## Y4AlCl5 (space group C2/m), (010) surface plane, 7.5 Å film
r2SCAN+D3(BJ)-ATM results
ionization energy: 2.87 eV